bare α-Al2O3(0001), S atom (in F3S; bonded to 3 F, and to O of the surface) of reacted SF4 (split into F3S (on O) and F (on Al)), coverage 0.73 per nm²
functional: r2SCAN on r2SCAN+rVV10 geometries
remark: other products may be lower; less sure, as electrons probably drifted into a level that the hole pulls down
Bader charge on core-ionised S, counting the hole's positive charge: 2.11 e
Bader electron gain ΔN of the adsorbate in response to core ionization (overestimates the transferred charge): 0.53